Simulation summary

- Yb4Ag3PtSb4 (P-43m): r²SCAN (remark: doubtful) electronic DOS in a window of about ±0.4 eV centered on the Fermi energy 5.452 states/eV per atom
- ordered Ta0.75Nb0.25Se2 (R-3m): HSEsol electronic DOS in a window of about ±0.4 eV centered on the Fermi energy 0.415 states/eV per atom
- MoSn2 (I4/mcm): WC electronic DOS in a window of about ±0.4 eV centered on the Fermi energy 0.504 states/eV per atom
- Mg3La3AlGa2Si3 (C2): rVV10 electronic DOS in a window of about ±0.4 eV centered on the Fermi energy 0.400 states/eV per atom
- PdSe5 (P2/m): r²SCAN electronic DOS in a window of about ±0.4 eV centered on the Fermi energy 0.351 states/eV per atom, maximum zone-centre vibrational frequency of the computational cell 232.8 1/cm
- Y3Ni2O6 (I4/mmm): TM electronic DOS in a window of about ±0.4 eV centered on the Fermi energy 0.191 states/eV per atom
- HfTi5W2Zn4 (I4/mmm): GGA-PBEsol electronic DOS in a window of about ±0.4 eV centered on the Fermi energy 0.845 states/eV per atom, arithmetic mean of the Voigt and Reuss shear moduli 60.41 GPa, E_Hill 158.6 GPa, second-order elastic constant C11 255.1 GPa, second-order elastic constant C12 80.94 GPa, second-order elastic constant C13 110.2 GPa
- Au3Cu (Pm-3m): rev-vdW-DF2 electronic DOS in a window of about ±0.4 eV centered on the Fermi energy 0.287 states/eV per atom
- TiMo3S2Se6 (P3m1): r2SCAN+rVV10 electronic DOS in a window of about ±0.4 eV centered on the Fermi energy 0.129 states/eV per atom
- Cu2ZnSnSe2S2 (Cmm2): rev-vdW-DF2 electronic DOS in a window of about ±0.4 eV centered on the Fermi energy 0.214 states/eV per atom, Cu2ZnSnS4–Cu2ZnSnSe4 mixing energy (P-42m endmembers as reference) 6.408 meV per atom
- CuNb2S6 (P-1): PBEsol+SOC electronic DOS in a window of about ±0.4 eV centered on the Fermi energy 0.318 states/eV per atom
- SrMgPdGe2 (F222): optB86b-vdW electronic DOS in a window of about ±0.4 eV centered on the Fermi energy 0.397 states/eV per atom
- PtZnAu2 (I4/mmm): GGA-PBEsol electronic DOS in a window of about ±0.4 eV centered on the Fermi energy 0.326 states/eV per atom, arithmetic mean of the Voigt and Reuss shear moduli 43.54 GPa, E_Hill 120.5 GPa, maximum zone-centre vibrational frequency of the computational cell 174.9 1/cm, VRH Poisson's ratio 0.384, longitudinal wave speed c_L in a polycrystal 3.660 km s⁻¹
- CrRu2Sn (R-3m): PBEsol+SOC electronic DOS in a window of about ±0.4 eV centered on the Fermi energy 0.522 states/eV per atom, max. atomic spin moment m_s 2.307 μ_B, maximum absolute site-resolved orbital moment m_orb 0.005 μ_B
- CaYCo2Ge2 (C2/m): GGA-PBEsol electronic DOS in a window of about ±0.4 eV centered on the Fermi energy 0.820 states/eV per atom
- La2Lu4CuAg (I4mm): optPBE-vdW electronic DOS in a window of about ±0.4 eV centered on the Fermi energy 1.341 states/eV per atom, LaLu2Cu–LaLu2Ag mixing energy (P4mm endmembers as reference) 9.633 meV per atom
- NbVAl (Imma): HSE06 electronic DOS in a window of about ±0.4 eV centered on the Fermi energy 0.590 states/eV per atom
- FeRu3Al8 (Immm): GGA-PBEsol (remark: doubtful: it relaxed to a cell whose proportions differ from the given one's by over 8%) electronic DOS in a window of about ±0.4 eV centered on the Fermi energy 0.263 states/eV per atom, arithmetic mean of the Voigt and Reuss shear moduli 122.4 GPa, E_Hill 297.3 GPa, maximum zone-centre vibrational frequency of the computational cell 453.2 1/cm, RuAl2–FeAl2 mixing energy (I4/mmm endmembers as reference) 11.08 meV per atom, VRH Poisson's ratio 0.214
- In5GaN2P2As2 (P1): HSE06 electronic DOS in a window of about ±0.4 eV centered on the Fermi energy 0.033 states/eV per atom, Ga3NPAs–In3NPAs mixing energy (Cm endmembers as reference) 32.52 meV per atom
- Sn5Ge4C3 (Cm): r2SCAN+SOC (remark: doubtful) electronic DOS in a window of about ±0.4 eV centered on the Fermi energy 0.266 states/eV per atom
- Y3Au3Ag3Al2Ga (Imm2): HSE03 electronic DOS in a window of about ±0.4 eV centered on the Fermi energy 0.328 states/eV per atom
- TaWN2 (P31m): LDA (remark: doubtful) electronic DOS in a window of about ±0.4 eV centered on the Fermi energy 0.512 states/eV per atom
- Ca10CuAg (I4/mmm): r²SCAN electronic DOS in a window of about ±0.4 eV centered on the Fermi energy 0.974 states/eV per atom
- ZrTa2Rh9 (P-3m1), +2% uniaxial deformation along [11-20]: GGA-PBEsol electronic DOS in a window of about ±0.4 eV centered on the Fermi energy 0.701 states/eV per atom, strain energy per atom 7.092 meV per atom, uniaxial tensile stress (negative in compression) 7.551 GPa